Simulation summary

At the r²SCAN level, an In atom (bonded to 5 O at 2.09 to 2.19 Å) in non-crystalline In₂O₃ (pristine structure from quench run 3) (remark: such values missed their lab check, which had only other elements; a learned potential made the glass) shows a quadrupole coupling constant C_Q of ¹¹⁵In of 137 MHz and a ηQ of 0.40.